Computed values

orthorhombic Mn2Co3Au3 (No. 47)
functional: PBEsol
electronic DOS in a window of about ±0.2 eV centered on the Fermi energy: 0.954 states/eV per atom
spin polarization near E_F: -50.39 %
polycrystalline shear modulus in the Voigt-Reuss-Hill approximation: 75.61 GPa
Young's modulus (Voigt–Reuss–Hill average): 198.4 GPa
largest atomic spin magnetic moment: 3.440 μB
Poisson's ratio (Voigt–Reuss–Hill average): 0.312

monoclinic AgCu3 (No. 12), +2.4% (001) biaxial strain
functional: HSE06
electronic DOS in a window of about ±0.2 eV centered on the Fermi energy: 0.232 states/eV per atom
average Fermi velocity: 13.56 10⁵ m/s

trigonal ordered Ta0.5Nb0.5C (No. 164)
functional: PBEsol
remark: doubtful
electronic DOS in a window of about ±0.2 eV centered on the Fermi energy: 0.492 states/eV per atom

monoclinic CoNi4Cu2 (No. 12)
functional: PBEsol
electronic DOS in a window of about ±0.2 eV centered on the Fermi energy: 1.174 states/eV per atom
spin polarization near E_F: -68.88 %
polycrystalline shear modulus in the Voigt-Reuss-Hill approximation: 93.24 GPa
Young's modulus (Voigt–Reuss–Hill average): 244.0 GPa
largest atomic spin magnetic moment: 1.710 μB
Poisson's ratio (Voigt–Reuss–Hill average): 0.308

tetragonal RuRhCo2Al4 (No. 139), +0.75% (001) biaxial strain
functional: r2SCAN
remark: doubtful: the average over energy may be far from the value at the Fermi level itself, and can even change the other way
electronic DOS in a window of about ±0.2 eV centered on the Fermi energy: 0.243 states/eV per atom

3R-TaSe2
functional: MS-B86bl
electronic DOS in a window of about ±0.2 eV centered on the Fermi energy: 0.768 states/eV per atom
average Fermi velocity: 2.756 10⁵ m/s

hexagonal BaAg5 (No. 191)
functional: LDA
electronic DOS in a window of about ±0.2 eV centered on the Fermi energy: 0.512 states/eV per atom

tetragonal Zr2MnZn (No. 123), under 7.5 GPa
functional: PBEsol+SOC
electronic DOS in a window of about ±0.2 eV centered on the Fermi energy: 0.732 states/eV per atom

rhombohedral Mo3Ru3Ga2 (No. 160), biaxially strained by +3% in the (0001) plane, cell otherwise fixed
functional: HSE06
electronic DOS in a window of about ±0.2 eV centered on the Fermi energy: 0.131 states/eV per atom
energy difference ΔE with respect to the unstrained lattice: 44.80 meV/atom
⟨σ_∥⟩ (tension positive): 15.46 GPa

monoclinic TaPdTe4 (No. 8), +1% (100) biaxial strain
functional: HSEsol
electronic DOS in a window of about ±0.2 eV centered on the Fermi energy: 0.423 states/eV per atom

tetragonal MnCr (No. 129)
functional: BEEF-vdW
electronic DOS in a window of about ±0.2 eV centered on the Fermi energy: 1.367 states/eV per atom
average Fermi velocity: 2.390 10⁵ m/s

trigonal ZrCr2SiC4 (No. 156)
functional: MS-PBEl
electronic DOS in a window of about ±0.2 eV centered on the Fermi energy: 0.468 states/eV per atom

hexagonal SbS (No. 194)
functional: r2SCAN+SOC
electronic DOS in a window of about ±0.2 eV centered on the Fermi energy: 0.436 states/eV per atom

tetragonal SrPdZnAs2 (No. 119)
functional: MS2
electronic DOS in a window of about ±0.2 eV centered on the Fermi energy: 0.453 states/eV per atom

Hf2CrN (P63/mmc)
functional: optPBE-vdW
remark: not the ground state
electronic DOS in a window of about ±0.2 eV centered on the Fermi energy: 0.643 states/eV per atom
spin polarization near E_F: 7.93 %
largest atomic spin magnetic moment: 2.314 μB

trigonal Zr2TiSe3Te3 (No. 156)
functional: r2SCAN
electronic DOS in a window of about ±0.2 eV centered on the Fermi energy: 0.246 states/eV per atom

tetragonal Mn4CoPtNi4 (No. 83), +2% (001) biaxial strain
functional: HSE06
remark: not the ground state
electronic DOS in a window of about ±0.2 eV centered on the Fermi energy: 0.314 states/eV per atom
spin polarization near E_F: -27.47 %
largest atomic spin magnetic moment: 3.937 μB

monoclinic Pd2Cu3Au3 (No. 10)
functional: LDA
electronic DOS in a window of about ±0.2 eV centered on the Fermi energy: 0.435 states/eV per atom

orthorhombic TiMo (No. 59)
functional: WC
electronic DOS in a window of about ±0.2 eV centered on the Fermi energy: 0.978 states/eV per atom

monoclinic InB3NP3 (No. 6), using the GaB3NP3 cell parameters
functional: optB88-vdW
electronic DOS in a window of about ±0.2 eV centered on the Fermi energy: 0.152 states/eV per atom

Lu6PdIn2 (P-62m), on the lattice of Y6PdIn2
functional: LAK
electronic DOS in a window of about ±0.2 eV centered on the Fermi energy: 0.992 states/eV per atom

orthorhombic Pt3AgCu4 (No. 25), [010] axis strained uniaxially by -3%
functional: BEEF-vdW
electronic DOS in a window of about ±0.2 eV centered on the Fermi energy: 0.465 states/eV per atom

anti-CdI2-type Ti2O, [0001]–[1-100] shear strain: +4.5%
functional: PBEsol
electronic DOS in a window of about ±0.2 eV centered on the Fermi energy: 0.376 states/eV per atom
average Fermi velocity: 3.628 10⁵ m/s
energy difference ΔE with respect to the unstrained lattice: 7.903 meV/atom
shear stress σ_s: 4.484 GPa

monoclinic SnBiTe3 (No. 11)
functional: rev-vdW-DF2
electronic DOS in a window of about ±0.2 eV centered on the Fermi energy: 0.433 states/eV per atom